Calculated properties

Within PBEsol on HSE06 geometries, B on Si's site next to Ga on Si's site in 4H-SiC (space group P63mc) (4H polytype, charge -1, spin 1/2, on the hexagonal site of Si and the hexagonal site of Si, about C1 symmetry, nucleus: Ga with 4 C at 1.98 to 2.15 Å, part of the defect, 2.15 Å from the atom with the most spin) (remark: the isotropic part lacks core polarization) is found to have an isotropic hf interaction constant a of ⁶⁹Ga of -40.6 MHz and a ⁶⁹Ga anisotropic hyperfine parameter b (A∥ = a + 2b) of 30.4 MHz.
A substitutional Cd impurity at the Ga site next to a substitutional S impurity at the N site in alpha-GaN (charge +1, spin 1/2, about C1 symmetry, nucleus: Ga with 4 N at 1.92 to 1.96 Å, 5.21 Å from the atom with the most spin) was studied in r2SCAN on HSE06 geometries (remark: the isotropic part lacks core polarization; in a test radical the isotropic part was over 25% off the all-electron value), where its isotropic hf interaction constant a of ⁶⁹Ga equals -33.8 MHz and its ⁶⁹Ga anisotropic hyperfine parameter b (A∥ = a + 2b) equals 2.70 MHz.
A substitutional Ga impurity at the Al site next to a substitutional Li impurity at the Al site in wurtzite AlN (space group P6₃mc, hexagonal) (charge -1, spin 1/2, about Cs symmetry, nucleus: Ga with 4 N at 1.92 to 1.97 Å, part of the defect, 1.93 Å from the atom with the most spin) was studied in HSE06 (remark: the isotropic part lacks core polarization), where its isotropic hf interaction constant a of ⁶⁹Ga equals -91.0 MHz and its ⁶⁹Ga anisotropic hyperfine parameter b (A∥ = a + 2b) equals -0.51 MHz.
Within PBEsol on HSE06 geometries, Al on Ga's site next to Zn on Ga's site in β-Ga2O3 (space group C2/m) (charge 0, spin 1/2, on the Ga site with 4 O at a mean 1.84 Å and the Ga site with 6 O at a mean 2.00 Å, about C1 symmetry, nucleus: Ga with 4 O at 1.83 to 1.86 Å, 3.22 Å from the atom with the most spin) (remark: the isotropic part lacks core polarization) is found to have an isotropic hf interaction constant a of ⁶⁹Ga of -23.0 MHz and a ⁶⁹Ga anisotropic hyperfine parameter b (A∥ = a + 2b) of 0.71 MHz.